{"compound": "orthorhombic Hg2FeWO6", "space_group": "Imm2, #44", "method": "r2SCAN+U", "maximum magnetic moment on an individual atom [μ_B]": 3.89, "saturation magnetisation μ_0M_s [T]": 0.00, "energy of the lowest non-ferromagnetic order relative to the ferromagnetic state [meV per magnetic atom]": -33}
{"compound": "rhombohedral LiCoCl3", "space_group": "R3c, #161", "method": "DFT (r2SCAN)", "maximum magnetic moment on an individual atom [μ_B]": 2.57, "saturation magnetisation μ_0M_s [T]": 0.00, "energy of the lowest non-ferromagnetic order relative to the ferromagnetic state [meV per magnetic atom]": -43}
{"compound": "hexagonal GdAuGe", "space_group": "P63mc, #186", "method": "DFT (r2SCAN)", "remark": "the magnetic order is undecided", "maximum magnetic moment on an individual atom [μ_B]": 7.07, "saturation magnetisation μ_0M_s [T]": 0.00, "spin polarization ratio at the Fermi energy (absolute value) [%]": 0.0, "energy of the lowest non-ferromagnetic order relative to the ferromagnetic state [meV per magnetic atom]": -3}
{"compound": "tetragonal LiCoPdF6", "space_group": "P42nm, #102", "method": "DFT (r2SCAN)", "maximum magnetic moment on an individual atom [μ_B]": 3.00, "saturation magnetisation μ_0M_s [T]": 0.00}